First-principles data

With DFT-r2SCAN, we obtain for a neutral H interstitial in BaAg10Zn2 in P-1 (26-atom cell) a maximum host-atom displacement of 0.091 angstrom.

Calculations on CoPd₂Ni₄(11-20) in R3m (5.1 Å film) with DFT-PBEsol yield a net magnetization of 0.8 μB/atom.

With DFT-r2SCAN, we obtain for the point defect Ta_Pd in palladium (6.25% Ta) a cell length a of 3.914 angstrom, a ⟨d⟩ from the doped site to its 12 NNs of 2.738 angstrom and a lattice volume change on a per-atom basis of 0.444 %.

Calculations on the point defect F_O (site 1 of 4) in HfVSi₂O₇ in C2 (1 in 21) with DFT-HSE06 yield a calculated widest gap in the density of states around EF of 2.485 eV, a calculated energy gap between occupied and unoccupied states of 0.095 eV, a total spin magnetic moment of the cell of 8 Bohr magnetons and a maximum site-projected spin moment of 2.669 Bohr magnetons.